Computed values

r2SCAN predicts that monoclinic ordered Cd₀.₅Hg₀.₅S (space group Cm, #8) (-1% uniaxial strain parallel to [100]) has a CBM effective mass of 0.08 m0.
revPBE+D3(BJ) predicts that rhombohedral AgBiSeTe (space group R3m, #160) (-2.4% biaxial strain parallel to (112̄0)) (remark: doubtful: the k-points may have missed a band edge, or a crossing of bands) has a CBM effective mass of 0.36 m0.
PBE gives rhombohedral ScGa₂AlS₆ (space group R3, #146) a CBM effective mass of 0.53 m0.
PBEsol gives α-PbO2-type MgH₂ a CBM effective mass of 0.51 m0.